Computed values

Ba2SrV2O8 (R-3m, rhombohedral) by PET-MAD-S 1.6 (machine-learned potential) → bulk modulus 79 GPa
MgYCuZn (F-43m), on the lattice of MgScCuZn by PET-MAD-S 1.6 (machine-learned potential) → lowest optical phonon at the zone centre (negative if imaginary) 124.7 cm⁻¹
InGa2AsSb2 (P3m1), -4.5% biaxial strain in the (10-10) plane, other dimensions held by r2SCAN meta-GGA → mean distance to the nearest neighbour 2.538 Å, shortest distance from Ga to its first shell of neighbours 2.503 Å, longest distance from Ga to its first shell of neighbours 2.593 Å
Rb2AgCuTe2 (P-6m2, hexagonal) by DFT (PBEsol) → formation energy -0.55 eV/atom
InGaAlN3 (Cm, monoclinic) by r2SCAN meta-GGA → bulk modulus 180 GPa
MgZnSiO4 (Imma, orthorhombic) by PET-OMat-S+D3(BJ) (machine-learned potential) → volume 9.7 Å³/atom
ordered Mg0.75Hg0.25O (P3m1, trigonal) by DFT (PBEsol) → volume 13.1 Å³/atom
Na2ScSbS4 (P2/m, monoclinic) by r2SCAN meta-GGA → calculated smallest direct gap 1.745 eV